Compound  Space group  System  Theory  Result
Co3Cu3Sn2  R3m  same cell size and shape as Co3Au3Sn2  RPBE  near-Fermi-level density of states (DOS, window half-width ≈ 0.2 eV) 0.735 states/eV per atom; spin polarization around the Fermi energy -40.37 %; max. atomic spin moment ms 1.624 Bohr magnetons
ScNbGe2  Amm2  -  PBE+D2  near-Fermi-level density of states (DOS, window half-width ≈ 0.2 eV) 0.579 states/eV per atom; average Fermi velocity 3.543 10⁵ m/s
ordered TiTa0.5Nb0.5N2  R3m  -  LAK  near-Fermi-level density of states (DOS, window half-width ≈ 0.2 eV) 0.422 states/eV per atom
Ge4Nb2TaW  R3m  -  LAK  near-Fermi-level density of states (DOS, window half-width ≈ 0.2 eV) 0.481 states/eV per atom